First-principles data

With HSE06, we obtain for a gold atom occupying an iridium lattice site (Au(Ir)) in Mg2IrAl3 (R-3m) (1 in 8) a substitution energy E_sub of 1.63 eV.
With PBEsol, we obtain for BaRa3F8 (Pm-3m) a V/N of 20.7 Å^3/atom.
Calculations on a zinc atom occupying an aluminum lattice site (Zn(Al)) in Ta2MoAlN2 (P4/nmm) (1 in 8) with r2SCAN yield a lattice constant a of 3.062 Å, a length of lattice vector c of 15.61 Å, an average distance from the dopant site to its nearest neighbor of 2.428 Å and a change in average atomic volume of 0.121 %.
Calculations on VFe4Al3 (P4/mmm) with r2SCAN yield an electronic density of states near the Fermi level (within about 0.4 eV) of 0.660 states/eV per atom, a spin polarisation near the Fermi level of -61.12 % and a largest on-site spin moment of 0.947 μ_B.
With rev-vdW-DF2, we obtain for a sheet of TaS2H (R3m) (4 layers) (remark: doubtful) a conduction band minimum below the vacuum level of 4.43 eV.
Calculations on a zirconium atom occupying a uranium lattice site (Zr(U)) in USi3 (uranium trisilicide) (Pm-3m) (1 in 8) with r2SCAN yield a substitution energy E_sub of 0.63 eV.
Calculations on Zn substituting for Al (site 3 of 4) in GaAl2N2As (P3m1) (1 in 16) with optB86b-vdW yield an electronic density of states near the Fermi level (within about 0.4 eV) of 0.087 states/eV per atom.
Calculations on TaRhCu3Ni (R3m) with r2SCAN yield a V/N of 12.4 Å^3/atom.
Calculations on IrCu2Al4 (Cmmm) with HSE06 yield an electronic density of states near the Fermi level (within about 0.4 eV) of 0.187 states/eV per atom, a GH of 90.50 GPa, a Hill-averaged Young's modulus of 224.3 GPa and a Poisson's ratio νH in the Hill approximation of 0.239.
Calculations on Hf4AlP (P4/mcc) with PBEsol yield an electronic density of states near the Fermi level (within about 0.4 eV) of 0.627 states/eV per atom, a GH of 86.02 GPa, a Hill-averaged Young's modulus of 213.5 GPa, a c11 of 220.5 GPa, a c12 of 99.76 GPa and a c13 of 87.77 GPa.
With r2SCAN, we obtain for a neutral phosphorus-site vacancy (V(P)) (site 2 of 2) in B4P2AsSb (R3m) (72-atom cell) a mean outward relaxation of the nearest neighbours around the defect of 0.240 Å and a largest displacement magnitude among host-lattice atoms of 0.284 Å.
Calculations on a palladium atom occupying a gold lattice site (Pd(Au)) (5-fold site) in BaAu2GaAl (Cmme) (1 in 12) with optB88-vdW yield an electronic density of states near the Fermi level (within about 0.4 eV) of 0.559 states/eV per atom.
Calculations on a sheet of GeI2 (P63mc) (1 layer) with rVV10 yield a cleaving energy of 0.28 J/m2.
With r2SCAN, we obtain for the L1₂-ordered Pd3Ag(111) surface (11.3 Å film) a mean nearest-neighbour distance of 2.771 Å, a film thickness (nucleus to nucleus) of 9.298 Å and a shortest nearest-neighbor distance of 2.763 Å.
With r2SCAN, we obtain for Mg2Pt5Sb (Pbam) a lattice constant a of 5.671 Å, a cell parameter along the b axis of 11.12 Å and a length of lattice vector c of 4.044 Å.
With HISS, we obtain for Sn2ZrF8 (C2/m) (remark: doubtful) an effective mass of electrons of 1.11 m_0.